Computed values

[r²SCAN] orthorhombic Sr4ZnGa3 (space group Imm2, No. 44): elastic constant (C44) = 18.3 GPa, elastic constant (C55) = 16.8 GPa, elastic constant (C66) = 26.7 GPa
[r2SCAN+rVV10] monoclinic C13H8AuN3S2 (space group C2, No. 5): electron mass (at 8° from the normal to the ab plane) = 5.9 m_e, electron mass (along b) = 9.9 m_e, electron mass (at 8° from a) = 45 m_e
[r²SCAN] CsRu(SO4)2 (space group R-3): mean Bader charge (Cs) = 0.93 e, mean Bader charge (Ru) = 1.73 e, mean Bader charge (S) = 4.06 e, mean Bader charge (O) = -1.35 e
[r2SCAN+U] Ba2FeInO5 (space group Cmc21): shear modulus = 33.8 GPa, Young's modulus = 89.2 GPa, Poisson ratio = 0.32, density = 6.08 g/cm³, hydrostatic bulk modulus = 80.1 GPa, universal anisotropy index = 1.8
[r²SCAN] Fe8Al2Si (space group C2/m): nearest neighbours (Fe–Fe) = 2.40 Å, nearest neighbours (Fe–Si) = 2.46 Å, nearest neighbours (Fe–Al) = 2.50 Å
[r²SCAN] monoclinic Y4AgSe2S (space group P2/m, No. 10): reflectance (450 nm) = 32 %, reflectance (550 nm) = 42 %, reflectance (633 nm) = 47 %, reflectance (650 nm) = 48 %
[r2SCAN+rVV10] C10H6Cl4CuF2N2 (space group P-1): hole mass (at 10° from a) = 15 m_e, hole mass (at 10° from the normal to the ac plane) = 41 m_e
[r2SCAN+rVV10] Tm6FeSb2 (space group P-62m): mean interband ε2 from 800 to 2500 nm = 30